Calculated properties

Q: What does RPBE + Boltzmann transport give for ZrSi2-type LuGe2 (remark: the same calculation in r2SCAN missed its lab check)?
A: The EMFP at 295 K, ∥ a (ρλ product / phonon-limited resistivity) is 5.49 nm, the b-axis electron mean free path at 295 K, ρλ/ρ_ph is 5.36 nm, the phonon-limited electron mean free path at 295 K along the c axis, calculated as ρλ divided by the phonon-limited resistivity is 5.75 nm, the current-weighted electron mean free path along the a axis at 295 K is 5.83 nm, the current-weighted electron MFP along b at 295 K is 5.71 nm and the current-weighted electron MFP along c at 295 K is 6.02 nm.